Calculated properties

When the reaction Ru(EtCp)(dmpd)* → Ru(cyclo[C(CHCH3)CHCHCHCH])(dmpd)* + H* on Ru(0001) precovered with 1.3 (EtCp) per nm² (1.59 nm² cell, dmpd: 2,4-dimethylpentadienyl) is calculated with harmonic transition-state theory on r2SCAN+rVV10//rev-vdW-DF2 (remark: the same calculation in rev-vdW-DF2 missed its lab check on clean surfaces' barriers; any barrier to entering the layer is left out; may be too fast, as any rise to the separated fragments isn't counted), the log10 of the unblocked reaction probability per gas-surface encounter at 300 °C (no blocking by the layer) is 0.0. When NH₃* → NH₂* + H* on Mo(110) precovered with 2.9 (CH₃)₃CN/nm² (1.75 nm² cell) is calculated with harmonic transition-state theory on optB88-vdW//rev-vdW-DF2 (remark: the same calculation in rev-vdW-DF2 missed its lab check on clean surfaces' barriers; any barrier to entering the layer is left out), the log10 of the unblocked reaction probability per gas-surface encounter at 300 °C (no blocking by the layer) is -1.4. We ran harmonic transition-state theory on RPBE//rev-vdW-DF2 on the reaction Rh(acac)3* → Rh(CH3C(O)CHC(CH2)O)(acac)2* + H* on Rh(111) precovered with 7.6 H per nm² (1.57 nm² cell, acac: acetylacetonate) (remark: any barrier to entering the layer is left out; may be too fast, as any rise to the separated fragments isn't counted) and found that its log10 of the unblocked reaction probability per gas-surface encounter at 300 °C (no blocking by the layer) is -31.8. We ran harmonic transition-state theory on r2SCAN+rVV10//rev-vdW-DF2 on the reaction C2H2* → 2 CH* on Ir(111) precovered with 7.8 CH per nm² (1.03 nm² cell) (remark: the same calculation in rev-vdW-DF2 missed its lab check on clean surfaces' barriers; the barrier may be too high, as the path starts above the reactants' lowest state; any barrier to entering the layer is left out) and found that its log10 of the unblocked reaction probability per gas-surface encounter at 300 °C (no blocking by the layer) is 0.0. We ran harmonic transition-state theory on optB88-vdW//rev-vdW-DF2 on SiH₂I₂* → SiH₂I* + I* on Si-terminated tetragonal MoSi₂(112) with 16.9 preadsorbed Si atoms/nm² (1.24 nm² cell) (remark: the same calculation in rev-vdW-DF2 missed its lab check on clean surfaces' barriers; the layer has a lower arrangement that the search missed; the surface itself rearranges; counts from the reactant's rearranged layer) and found that its log10 γ at 300 °C, γ = reaction probability per gas-surface collision is -0.3. When the reaction AlH3(N(CH3)3)* → AlH2(N(CH3)3)* + H* on Al-terminated θ-CuAl2(001) precovered with 2.2 acac per nm² (1.83 nm² cell, acac: acetylacetonate) is calculated with harmonic transition-state theory on r2SCAN+rVV10//rev-vdW-DF2 (remark: the same calculation in rev-vdW-DF2 missed its lab check on clean surfaces' barriers; the layer has a lower arrangement that the search missed; the barrier may be too high, as the path starts above the reactants' lowest state; the layer rearranges into a higher form than its reference, and a lower one may exist; may be too fast, as any rise to the separated fragments isn't counted), the log10 of the unblocked reaction probability per gas-surface encounter at 300 °C (no blocking by the layer) is -1.9.